First-principles data

We ran DFT-r2SCAN on Au2Cu2Sn (P4/mbm) and found that its density of states within about 0.4 eV of the Fermi level is 0.260 states/eV per atom.
When a neutral Nb vacancy defect (VNb) (site 1 of 2) in SnHfNb2S8 (P2/m) (24 atoms/cell) is calculated with rVV10 (remark: doubtful: the cell, or its vacuum, may be too small for this result), the density of states within about 0.4 eV of the Fermi level is 0.480 states/eV per atom.
When a neutral Sr vacancy defect (VSr) in SrAg2InGa (Imm2) (25 atoms/cell) is calculated with DFT-r2SCAN, the density of states within about 0.4 eV of the Fermi level is 0.413 states/eV per atom.
When PdIn2 (C2/m) is calculated with TM, the density of states within about 0.4 eV of the Fermi level is 0.378 states/eV per atom.
When the (110) facet of MgNi2Al (Fm-3m) (film thickness 8.3 Å) is calculated with DFT (LDA), the work function is 4.20 eV.
When Hf incorporated on the Zr sublattice (HfZr) in ZrInSeS (R3m) (1 in every 7 substituted) is calculated with DFT-r2SCAN (remark: doubtful: it includes the strain energy of another functional's geometry), the substitution energy is -0.17 eV.
When the (100) facet of Hf2Ti2BiSb (I4mm) (film thickness 4.0 Å) is calculated with r2SCAN+SOC, the density of states within about 0.2 eV of the Fermi level is 1.089 states/eV per atom.
We ran HISS on Pb incorporated on the Pt sublattice (PbPt) in Pt2Sn3 (P6_3/mmc) (dopant: Pb, 6.25%) and found that its density of states within about 0.4 eV of the Fermi level is 0.245 states/eV per atom.
When a neutral C interstitial in Pt3Se4 (R-3m) (28-atom cell) is calculated with r2SCAN+rVV10, the density of states within about 0.4 eV of the Fermi level is 0.336 states/eV per atom.
We ran LDA+SOC on Al incorporated on the Ga sublattice (AlGa) (site 1 of 2) in Ti8Ga4CN3 (P-3m1) (dopant: Al, 25%) and found that its density of states within about 0.4 eV of the Fermi level is 0.433 states/eV per atom.
We ran r2SCAN+D4 on a neutral Sb vacancy defect (VSb) (site 1 of 2) in Al6PAs3Sb2 (P3m1) (48 atoms/cell) (remark: doubtful) and found that its net spin moment of the cell is 1 μB.
When neutral C at an interstitial site (C_i) in Ag7Sn (Fm-3m) (32 atoms/cell) is calculated with DFT (LDA), the density of states within about 0.4 eV of the Fermi level is 0.280 states/eV per atom.
We ran DFT-HSE06 on Al incorporated on the Zn sublattice (AlZn) in MgZnRhO4 (Imma) (1 in every 4 substituted) and found that its substitution energy is -4.17 eV.
We ran SevenNet-0 (machine-learned potential) on SrLaIr2Ga2 (P-3m1) and found that its elastic constant C44 is 10.93 GPa, its Poisson's ratio (Hill average) is 0.445, its longitudinal speed of sound in a polycrystal is 3.166 km/s, its transverse speed of sound in a polycrystal is 0.996 km/s and its elastic Debye temperature is 117.6 K.
When BaSrIrGa (R3m) is calculated with DFT-PBEsol, the lowest optical phonon at the zone centre (negative if imaginary) is 56.83 cm⁻¹.
We ran DFT-r2SCAN on YLuCu4O8 (I-4) and found that its volume is 10.7 Å³/atom.